{"compound": "NbMo2Si6", "space_group": "C222, orthorhombic", "system": "point defect Hf_Mo, 1 out of 8", "method": "MACE-MPA-0 (machine-learned potential)", "substitution energy [eV]": 0.5}
{"compound": "MgCd3Te4", "space_group": "Amm2, orthorhombic", "system": "point defect Zn_Cd (site 1 of 2), 1 out of 12", "method": "hybrid DFT (HSE06)", "substitution energy [eV]": 0.0}